First-principles data

Q: What does ωB97X-D3(BJ) give for gaseous Si(NMe2)3 (name: tris(dimethylamido)silicon)?
A: The Hirshfeld charge on Si is 0.30 e, the Hirshfeld partial charge on each N(CH3)2 ligand is -0.10 e, the Hirshfeld spin density on Si is 0.63 and the Hirshfeld spin population ρs of each NMe₂ ligand is 0.13.

Q: What does ωB97X-D3(BJ) give for gaseous SiHCl3 (name: trichlorosilane (TCS))?
A: The Hirshfeld charge on Si is 0.35 e, the Hirshfeld charge on H is -0.05 e and the Hirshfeld (stockholder) charge of each Cl atom is -0.10 e.